Hf-substituted GaN (P63mc, Ga-site dopant fraction 2.78%, dopant concentration 1.2×10²¹ cm⁻³), without spin-orbit coupling, periodic arrangement of neutral dopant atoms, undoped bulk r2SCAN cell dimensions by TASK on r²SCAN geometries (remark: the same calculation in HSE06 missed its lab check) → calculated electron-induced band gap change in the pristine host (jellium model, equal carrier density) -0.045 eV, upward shift of the absorption onset energy (pristine host, same electron density, uniform neutralising background) 1.480 eV, m*_opt (undoped host + jellium, same electron concentration) 0.444 m_0, unscreened ħω_p (undoped host, same electron count, jellium background) 1.95 eV
amorphous In-Ga-O with In:Ga = 2:1, In atom (with a share of the trapped electrons; neighbours O at 2.07, 2.19, 2.39, 2.43 and 2.49 Å; nearest metal Ga at 2.71 Å; 2.65 Å from the defect) at interstitial H (charge -1; as a hydroxyl; nearest metals Ga at 2.3 Å, Ga at 2.4 Å, In at 2.6 Å, In at 2.8 Å and Ga at 3.0 Å) by LAK ΔSCF on r²SCAN geometries (remark: not checked against measurements; a learned potential made the glass; it may ionize in a larger cell; metals trap two of the electrons, and in HSE06 such forms are almost never as stable as charge +1; includes a lasting rearrangement of the glass; without the cell's charged background, about 0.2 eV higher per unit of positive charge) → In 3d XPS binding energy shift vs. the mean over In atoms in the defect-free film -0.58 eV
one H2 molecule on free-standing monolayer 1H-MoS2 with a vacancy of one Mo and all its six S neighbours by RPBE-D3(0) on r²SCAN+rVV10 geometries (remark: r2SCAN+rVV10 missed its lab check on the few such cases measured; the empty opening is metastable; the gas bonds to the opening on its way, and may stay there; the molecule splits and forms again on the way; the molecule can also react with the sheet; partly strain, at r2SCAN+rVV10's lattice constant) → permeation transition-state energy relative to the gas phase 0.197 eV, energy difference between the permeation transition state and the physisorbed state 0.272 eV
extra O atom at an interstitial site near the amorphous HfO2/amorphous InGa3Zn2O8 interface, site in a-HfO2 at 0.7 Å from interface no. 1, bound to 1 O in the +2 state and to 2 Hf plus 2 Zn in the -2 state by hybrid DFT (HSE06) (remark: one site in one model) → spin-only total magnetic moment of the supercell, charge state +2 2 μB, minimum bond length at the O atom (O–O bond), charge state +2 1.191 Å, atomic charge of O in the intrinsic atomic orbital basis, charge state +2 0.11 e, max. Hirshfeld spin per atom (O, q = +2) 1.01 μB
AlRu [Pm-3m], vacancy-assisted Ca migration, occupying the Al lattice site, associated with a missing Al atom by RPBE on r²SCAN geometries (remark: the same calculation in r2SCAN missed its lab check; an upper bound; the vacancy wasn't relaxed in its final electronic state) → Q at fixed vacancy concentration 2.70 eV
a-In–Ga–Zn–O with cation ratio In:Ga:Zn = 2:3:1, O atom (neighbours Ga at 1.85 Å (which has 4 O), Ga at 1.88 Å (5 O), In at 2.14 Å (5 O)), defect-free cell from quench 2, reconstructed into a lower-energy geometry, 1 eV spectral smearing, energy scale anchored to the experimental peak of ZnO by LAK with a full core hole on r²SCAN geometries (remark: such values missed their lab check; a learned potential made the glass) → E_onset (O K-edge, σ = 0.25 Mb) 532.06 eV, centre of gravity of the oxygen K-edge X-ray absorption spectrum over 528–548 eV 538.93 eV, O K-edge XAS peak position (1st of 3 peaks) 533.9 eV, photon energy of O K-edge absorption peak 2 of 3 539.0 eV, photon energy at the 3rd of 3 O K-edge absorption maxima 546.8 eV
oxygen vacancy with 2 incorporated fluorine atoms near the interface of monoclinic HfO2(001) on amorphous SiO2, 2.0 Å deep in a-SiO2, measured from interface 1 by HISS (remark: one site in one model; a nearby site is lower; a lower state of another sort isn't counted; not checked against measurements) → total energy gain from adding 2 free F atoms, charge state 0 throughout 12.28 eV, binding energy (positive if bound) relative to 2 free F atoms (Fermi level at the CBM of monoclinic HfO2) 12.28 eV
amorphous In-Zn-O with In:Zn = 2:1, O atom (neighbours Zn at 1.91 Å (which has 4 O), Zn at 1.93 Å (4 O), In at 2.10 Å (6 O)), non-defective cell, melt-quench realization 5, spectrum broadened by 1 eV, photon energies calibrated using the experimental ZnO peak by LAK with a full core hole on r²SCAN geometries (remark: not checked against measurements; a learned potential made the glass) → σ_peak (O K-edge absorption, 1st of 4 peaks) 0.86 Mb, σ_peak (O K-edge, 2nd of 4 peaks) 0.74 Mb, O K-edge XANES intensity at the top of peak 3 of 4 (as a cross section) 0.55 Mb, O K-edge NEXAFS peak height (absolute cross section, 4th of 4 peaks) 0.43 Mb